GeF3 (Fm-3m) / PBEsol (remark: without LO-TO splitting) / maximum zone-center phonon frequency (no LO-TO splitting): 593 cm⁻¹